The O atom (of those within 4 Å) whose 1s level changes most at an O vacancy (charge +2) in amorphous InGaO_x (In/Ga = 1/5) was studied in r²SCAN with half a core hole (remark: such values missed their lab check; a learned potential made the glass; some sites aren't minima in HSE06; most sites include a lasting rearrangement of the glass), where its centroid of the O K-edge absorption (over 528 to 548 eV, with 1 eV broadening, calibrated to ZnO's measured peak, mean over the 4 sites where it's bonded to 2 Ga) equals 538.86 eV, its centroid of the O K-edge absorption (over 528 to 548 eV, with 1 eV broadening, calibrated to ZnO's measured peak, mean over the 20 sites where it's bonded to 3 Ga) equals 539.11 eV, its centroid of the O K-edge absorption (over 528 to 548 eV, with 1 eV broadening, calibrated to ZnO's measured peak, mean over the 4 sites where it's bonded to 2 In and 2 Ga) equals 538.75 eV, its centroid of the O K-edge absorption (over 528 to 548 eV, with 1 eV broadening, calibrated to ZnO's measured peak, mean over the 6 sites where it's bonded to 1 In and 2 Ga) equals 539.03 eV, its shift of the onset of the O K-edge absorption (relative to the same atom without the defect, mean over 38 sites) equals -0.12 eV and its shift of the onset of the O K-edge absorption (relative to the same atom without the defect, lowest of 38 sites) equals -1.84 eV.
The O atom (of those within 4 Å) whose 1s level changes most at an O vacancy (charge 0) in amorphous In-Ga-Zn-O (In:Ga:Zn = 1:1:4) was studied in r²SCAN with half a core hole (remark: such values missed their lab check; a learned potential made the glass; some sites may ionize in a larger cell; some sites include a lasting rearrangement of the glass), where its centroid of the O K-edge absorption (over 528 to 548 eV, with 1 eV broadening, calibrated to ZnO's measured peak, mean over the 5 sites where it's bonded to 1 Ga and 3 Zn) equals 538.84 eV, its centroid of the O K-edge absorption (over 528 to 548 eV, with 1 eV broadening, calibrated to ZnO's measured peak, mean over the 3 sites where it's bonded to 2 In and 2 Zn) equals 538.58 eV, its centroid of the O K-edge absorption (over 528 to 548 eV, with 1 eV broadening, calibrated to ZnO's measured peak, mean over the 3 sites where it's bonded to 1 In, 1 Ga and 2 Zn) equals 538.82 eV, its centroid of the O K-edge absorption (over 528 to 548 eV, with 1 eV broadening, calibrated to ZnO's measured peak, mean over the 5 sites where it's bonded to 4 Zn) equals 538.66 eV, its shift of the onset of the O K-edge absorption (relative to the same atom without the defect, mean over 25 sites) equals -0.33 eV and its shift of the onset of the O K-edge absorption (relative to the same atom without the defect, lowest of 25 sites) equals -0.96 eV.
Within LAK with a full core hole on r²SCAN geometries, the O atom (of those within 4 Å) whose 1s level changes most at an O vacancy (charge +2) in amorphous In-Ga-Zn oxide (In:Ga:Zn = 4:2:3) (remark: such values missed their lab check; a learned potential made the glass; some sites aren't minima in HSE06; some sites include a lasting rearrangement of the glass) is found to have a centroid of the O K-edge absorption (over 528 to 548 eV, with 1 eV broadening, calibrated to ZnO's measured peak, mean over the 3 sites where it's bonded to 3 In) of 538.06 eV, a centroid of the O K-edge absorption (over 528 to 548 eV, with 1 eV broadening, calibrated to ZnO's measured peak, mean over the 3 sites where it's bonded to 3 In and 1 Zn) of 538.10 eV, a shift of the onset of the O K-edge absorption (relative to the same atom without the defect, mean over 24 sites) of -0.10 eV, a shift of the onset of the O K-edge absorption (relative to the same atom without the defect, lowest of 24 sites) of -1.66 eV, a shift of the onset of the O K-edge absorption (relative to the same atom without the defect, highest of 24 sites) of 0.95 eV and a scatter (1σ) of the shift of the onset of the O K-edge absorption (over 24 sites) of 0.66 eV.